Simulation summary

Task: estimate the r2SCAN + SOC result for ZrFeZn (space group Imma).
Answer: orbital moment μ_L of Zr for b-axis magnetisation -0.017 Bohr magnetons, orbital moment μ_L of Fe for b-axis magnetisation 0.051 Bohr magnetons, μ_orb of Zr (spins ∥ c) -0.021 Bohr magnetons and μ_orb of Fe (spins ∥ c) 0.052 Bohr magnetons

Task: estimate the r2SCAN + SOC result for electrons in the conduction band of SrSnP (space group P4/nmm) (remark: The undoped crystal's own electrons and holes change the coefficient by 10 μV/K or more up to 10²¹ per cm³ at 300 K, up to 10²¹ at 600 K and up to 10²¹ at 900 K, and the second set's often at heavier doping and lower temperature too. Those values hang on the overlap, and on giving electrons and holes the same relaxation time. r2SCAN can close a real gap. HSE06 gives these bands no gap).
Answer: Seebeck coefficient (1e+18 cm⁻³ doping, 900 K) -9 uV/K, Seebeck coefficient (1e+19 cm⁻³ doping, 900 K) -9 uV/K, Seebeck coefficient (1e+20 cm⁻³ doping, 900 K) -9 uV/K and Seebeck coefficient (1e+21 cm⁻³ doping, 900 K) -6 uV/K

Task: estimate the DFT-r2SCAN result for NaCrPuO6 (space group P21/c).
Answer: magnetic moment at the Cr site 0.06 Bohr magnetons and magnetic moment at the Pu site 2.38 Bohr magnetons

Q: What does optB86b-vdW give for marcasite-type chromium diantimonide?
A: The formation energy per atom is 0.06 eV per atom.

Task: estimate the DFT-HSE06 result for Ga on Ge's site next to Ga on Ge's site in diamond-cubic Ge (space group Fd-3m).
Answer: binding energy E_b (p-type limit, E_F = E_v, positive if bound) -0.27 eV and binding energy E_b (neutral pair from neutral constituents, positive if bound) -0.27 eV

Task: estimate the r2SCAN+rVV10 with HSE06 band edges result for the Fd-3m Bi2Sn2O7(110)/C2/m SrBi2O4(100) heterointerface (remark: this method missed its lab check).
Answer: conduction band offset (Bi2Sn2O7 relative to SrBi2O4) -0.75 eV

Q: What does r2SCAN+rVV10 with HSE06 band edges give for a sulfur vacancy (V_{S}) in aluminium thiophosphate (space group P-42c)?
A: The ε(0/+) − E_v is 0.66 eV and the E_c − ε(2-/0) is 0.97 eV.

Task: estimate the r2SCAN with HSE06 band edges result for interstitial Zn in MgZnO2 (space group Pmc21) (in the growth that favours it most) (remark: further charges may be stable).
Answer: ΔE_f(q = +1) with the Fermi energy at the VBM 0.94 eV

Task: estimate the HSE06 + SOC result for valence-band holes in zinc(II) sulfide (space group P3m1).
Answer: Seebeck coefficient (1e+18 cm⁻³ doping, 300 K) 541 uV/K, Seebeck coefficient (1e+19 cm⁻³ doping, 300 K) 346 uV/K, Seebeck coefficient (1e+20 cm⁻³ doping, 300 K) 171 uV/K and Seebeck coefficient (1e+21 cm⁻³ doping, 300 K) 63 uV/K

Task: estimate the DFT-r2SCAN result for Ca13Pd2 (space group P-1).
Answer: number of electrons per f.u. not assigned to any atom 0.66

Q: What does DFT-r2SCAN give for the 197Au Mössbauer spectrum of Ba2PtAu (space group P21/m)?
A: The Au quadrupole splitting is 1.88 mm/s, the main component V_zz of the EFG tensor at Au is 17.4 ×10²¹ V/m² and the η_Q(Au) is 0.33.

Task: estimate the DFT-r2SCAN result for Ti2VAu (space group Ama2).
Answer: absolute value of eQV_zz/h at the gold nucleus 45.1 MHz and maximum gold nuclear quadrupole resonance (NQR) frequency 24.3 MHz